When ordered WSe$_{0.75}$Te$_{1.25}$ (Pm) ((001)-plane biaxial strain: +1.5%) is calculated with optB88-vdW, the mean atomic volume is 25.8 Å^3/atom.
We ran PBE on Pt2Ru2GeSi3 (Pm) (-3% biaxial strain in the (001) plane) and found that its energy relative to the unstrained structure is 26.56 meV per atom and its average of the two in-plane principal stresses (tension taken as positive) is -9.934 GPa.
When ScGa$_{3}$Al$_{2}$P$_{6}$ (P3m1) is calculated with PET-MAD-S 1.6+D3(BJ) (machine-learned potential), the ΔH$_{f}$ is -0.65 eV per atom.
When Ni2GeSi (Pmc21) (+3% uniaxial strain along [100], other dimensions held) is calculated with PBEsol, the average nearest-neighbor distance is 2.307 Å, the shortest center-to-vertex distance in the Ge coordination polyhedron is 2.332 Å and the first-shell Ge bond distance (max.) is 2.445 Å.
When KLi2AuO2 (Imm2) is calculated with r2SCAN (remark: doubtful: it includes the strain energy of another functional's geometry), the energy relative to the I4mm ordering is 285.1 meV per atom.
When NiCuSnBi (P3m1) is calculated with PBE, the mean atomic volume is 19.7 Å^3/atom.
When Cd$_{4}$Mg$_{3}$ZnTe$_{8}$ (I-4m2) (at a pressure of 0.5 GPa) is calculated with PBEsol, the mean atomic volume is 32.7 Å^3/atom.
We ran PBEsol on hexagonal ReB$_{2}$ and found that its wavenumber of the lowest-lying optical phonon at the Brillouin zone centre (negative if imaginary) is 152.1 cm-1.
When PtNiGeSi (P4mm) (+1.5% biaxial strain in the (010) plane) is calculated with PET-OMat-S (machine-learned potential), the energy relative to the unstrained structure is 3.013 meV per atom and the average of the two in-plane principal stresses (tension taken as positive) is 2.172 GPa.
When WSiC$_{2}$ (P6$_{3}$mc) is calculated with optB88-vdW (remark: doubtful: it includes the strain energy of another functional's geometry), the ΔH$_{f}$ is 0.20 eV per atom.
We ran PBE on ordered Mg$_{0.5}$Cd$_{0.5}$S (P3m1) (lattice fixed to that of MgCdSe$_{2}$) and found that its ε(0) is 10.4.
When KScSn$_{2}$O$_{6}$ (Pmm2) is calculated with MACE-MPA-0 (machine-learned potential), the mean atomic volume is 14.0 Å^3/atom.
When TiO$_{2}$(B) ((001)-plane biaxial strain: -3%) is calculated with rigid-ion Morse (force field) (remark: doubtful: it relaxed to a cell whose proportions differ from the given one's by over 8%), the energy relative to the unstrained structure is 27.06 meV per atom and the average of the two in-plane principal stresses (tension taken as positive) is -12.58 GPa.
When PtRh2Al3 (Cmmm) is calculated with PBE, the mass density is 9.576 g/cm^3, the average nearest-neighbor distance is 2.617 Å, the a-axis lattice constant is 4.118 Å, the lattice constant b is 12.36 Å, the c-axis length is 3.284 Å and the mean bond length between the Pt site and its 8 nearest neighbours is 2.652 Å.
When Ga$_{4}$TeSe$_{2}$S (P3m1) (-4.5% (0001) biaxial strain, out-of-plane dimension fixed) is calculated with PET-MAD-S 1.6+D3(BJ) (machine-learned potential) (remark: without LO-TO splitting), the top zone-centre optical mode is 355 cm-1.
When MoIrSiGe (Pmm2) is calculated with r2SCAN, the a-axis lattice constant is 3.033 Å, the lattice constant b is 4.285 Å, the c-axis length is 12.93 Å, the mass density is 11.53 g/cm^3, the average nearest-neighbor distance is 2.602 Å and the shortest center-to-vertex distance in the Si coordination polyhedron is 2.580 Å.
When ScF$_{3}$ (Fm-3m) is calculated with PBE, the calculated band-gap energy is 3.29 eV.
We ran MACE-MPA-0 (machine-learned potential) on BaSi$_{6}$N$_{8}$ (Imm2) (applied [001]–[010] shear of +1.8%) and found that its energy relative to the unstrained structure is 0.920 meV per atom and its stress in shear is 1.333 GPa.
We ran r2SCAN+rVV10 on GaBN2 (P-6m2) and found that its a-axis lattice constant is 2.926 Å, its mass density is 3.603 g/cm^3 and its average nearest-neighbor distance is 1.689 Å.
We ran LDA on HfZr$_{2}$SiO$_{8}$ (Amm2) (lattice fixed to that of HfZr$_{2}$TiO$_{8}$) and found that its calculated direct band gap is 3.262 eV.
When Sr3HfRuO7 (I4mm, No. 107) is calculated with MACE-MPA-0 (machine-learned potential), the ΔH$_{f}$ is -2.75 eV per atom.
We ran HSE06 on Ba$_{2}$TiSnO$_{6}$ (P4/mmm) and found that its calculated band-gap energy is 3.90 eV.
When Cd$_{4}$SiS$_{6}$ (Cc) (applied [010]–[001] shear of +4.5%) is calculated with PBE+D4, the m$_{e}$* is 0.19 m_0.
When Ti$_{5}$SnN$_{6}$ (C2/m) is calculated with PBEsol, the electronic DOS in a window of about ±0.4 eV centered on the Fermi energy is 0.443 states/eV per atom.
When ordered Mg$_{0.5}$Zn$_{0.5}$O (C2/m) (uniaxially strained by -3.6% along [100], zero transverse strain) is calculated with PBE+D3 (remark: doubtful), the hole effective mass m$_{h}$* harmonically averaged over directions is 0.925 m_0.
We ran SevenNet-0 (machine-learned potential) on HfVMnOs (F-43m) and found that its ΔH$_{f}$ is -0.28 eV per atom.
When EuMg2Bi2 (P-3m1) (+1.6% biaxial strain in the (0001) plane) is calculated with PBEsol, the electronic DOS in a window of about ±0.2 eV centered on the Fermi energy is 0.964 states/eV per atom, the DOS spin polarization near E$_{F}$ is 97.89 %, the highest spin magnetic moment among all atomic sites is 6.635 μ_B, the energy relative to the unstrained structure is 3.432 meV per atom and the average of the two in-plane principal stresses (tension taken as positive) is 1.196 GPa.
When ordered Sc$_{0.5}$In$_{0.5}$N (P-6m2) (uniaxial [0001] strain of +3.6%) is calculated with PET-OMat-S (machine-learned potential), the energy relative to the unstrained structure is 8.726 meV per atom and the σ$_{uniaxial}$ (tensile > 0) is 5.130 GPa.
We ran GFN1-xTB (tight binding) on Ga2PAs (Pmn21) (+2% biaxial strain in the (001) plane) and found that its wavenumber of the lowest-lying optical phonon at the Brillouin zone centre (negative if imaginary) is 64.31 cm-1.
When ordered Ta$_{0.5}$Nb$_{0.5}$N (P-6m2) is calculated with PBE, the ΔH$_{f}$ is -1.17 eV per atom.
We ran PW91 on KNaZn$_{2}$F$_{6}$ (Fm-3m) (uniaxial [001] strain of +1.5%) and found that its m$_{e}$* is 0.46 m_0.
We ran r2SCAN+D3(BJ)-ATM on La$_{2}$YAl$_{3}$O$_{9}$ (P-3m1) (uniaxial [11-20] strain of +0.8%) and found that its hole effective mass m$_{h}$* harmonically averaged over directions is 0.871 m_0, its energy relative to the unstrained structure is 0.779 meV per atom and its σ$_{uniaxial}$ (tensile > 0) is 2.954 GPa.